Compound & Space group & Case & Functional & Remark & Result \\
\hline
In3N2P & P1 & S substituting for N (site 2 of 4), 1 in 16 & optPBE-vdW & - & computed energy gap between occupied and unoccupied states 0.000 eV \\
CaLaAuSn & F-43m & Sb substituting for Sn, 1 in 8 & SCAN+rVV10 & - & computed energy gap between occupied and unoccupied states 0.000 eV \\
tetragonal Rb3ZnH5 & I4/mcm, no. 140 & Sb at the Zn position, substitution level 1/4 & HSE06 & - & computed energy gap between occupied and unoccupied states 1.357 eV; total spin magnetic moment of the cell 1 μB; max. atomic spin moment m_s 0.225 μB \\
rhombohedral In6GaPAs6 & R3m, no. 160 & neutral O interstitial defect, 42-atom simulation cell & AM05 & - & computed energy gap between occupied and unoccupied states 0.000 eV \\
rhombohedral Ge11Si & R3, no. 146 & neutral vacant Si site, 48-atom simulation cell & HSE06 & - & computed energy gap between occupied and unoccupied states 0.000 eV \\
trigonal NbCoTe2 & P3m1, no. 156 & neutral vacant Nb site, 36-atom simulation cell & rVV10 & doubtful: the moment doesn't fit the electron count, so bands are partly filled on this k-mesh & computed energy gap between occupied and unoccupied states 0.000 eV \\
ZnMoO4 & P2/c & Mg substituting for Mo, 1 in 4 & DD-RSH-CAM & - & computed energy gap between occupied and unoccupied states 0.640 eV; total spin magnetic moment of the cell 4 μB; max. atomic spin moment m_s 0.877 μB \\
orthorhombic ordered In0.5Al0.5P0.5Sb0.5 & Pmm2, no. 25 & neutral antisite P on the In sublattice (site 2 of 3), 24-atom simulation cell & PBEsol & - & computed energy gap between occupied and unoccupied states 0.000 eV \\
InGa5As5Sb & Pm & neutral Ga vacancy (site 5 of 5), 24-atom cell & r2SCAN & - & computed energy gap between occupied and unoccupied states 0.000 eV \\
orthorhombic silver thioarsenate & Pmn2_1, no. 31 & - & evGW0@r2SCAN & - & computed energy gap between occupied and unoccupied states 1.355 eV \\
trigonal In2AlP3 & P3m1, no. 156 & Mg at the In position (site 3 of 4), substitution level 1/16 & r2SCAN0 & - & computed energy gap between occupied and unoccupied states 0.000 eV \\
monoclinic AlSn5Ge8Te14 & Cm, no. 8 & pair in the far arrangement & HSE06 & - & computed energy gap between occupied and unoccupied states 0.000 eV \\
trigonal ordered Sn0.25Ge0.125Si0.625 & P3m1, no. 156 & neutral Si self-interstitial, 64-atom simulation cell & r2SCAN & - & computed energy gap between occupied and unoccupied states 0.000 eV \\
triclinic Pb3SSe2 & P-1, no. 2 & As at the Se position (site 1 of 2), substitution level 1/8 & SG4 & - & computed energy gap between occupied and unoccupied states 0.000 eV \\
simple hexagonal graphite (carbon) & - & substitutional N, substitution level 1/36 & rev-vdW-DF2 & - & computed energy gap between occupied and unoccupied states 0.000 eV \\
tetragonal NaAgF4 & I4/mcm, no. 140 & neutral O interstitial defect, 24-atom simulation cell & DD-PBE0 & - & computed energy gap between occupied and unoccupied states 4.755 eV \\
alpha-copper gallium oxide & - & Mn at the Cu position, 7.69% Mn doping & M08-HX & - & computed energy gap between occupied and unoccupied states 3.527 eV; total spin magnetic moment of the cell 4 μB; max. atomic spin moment m_s 3.873 μB \\
orthorhombic In6NP5 & Pmm2, no. 25 & neutral vacant P site (site 3 of 3), 24-atom simulation cell & LDA & - & computed energy gap between occupied and unoccupied states 0.000 eV \\
triclinic K8BC7 & P1, no. 1 & middle dopant pair & r2SCAN+rVV10 & - & computed energy gap between occupied and unoccupied states 1.118 eV \\
rocksalt tin telluride & - & Cr at the Sn position, substitution level 1/16 & HISS & doubtful: the moment doesn't fit the electron count, so bands are partly filled on this k-mesh & computed energy gap between occupied and unoccupied states 0.000 eV; total spin magnetic moment of the cell 4.75 μB; max. atomic spin moment m_s 4.411 μB \\
monoclinic calcium metatantalate & C2/m, no. 12 & neutral vacant Ca site, 36-atom simulation cell & GW (G0W0 from r2SCAN) & - & computed energy gap between occupied and unoccupied states 2.779 eV \\
HfSiO4 & I41/amd & Re substituting for Si, 25% Re & r2SCANh & - & computed energy gap between occupied and unoccupied states 2.048 eV; total spin magnetic moment of the cell 3 μB; max. atomic spin moment m_s 1.391 μB \\
Cu2ZnSiS2Te2 & Fmm2 & Cl substituting for S, 1 in 8 & PBEsol & - & computed energy gap between occupied and unoccupied states 0.000 eV \\
trigonal Hf2Zr2SnSe10 & P-3m1, no. 164 & neutral vacant Zr site, 45-atom simulation cell & LDA & doubtful: the moment doesn't fit the electron count, so bands are partly filled on this k-mesh & computed energy gap between occupied and unoccupied states 0.000 eV \\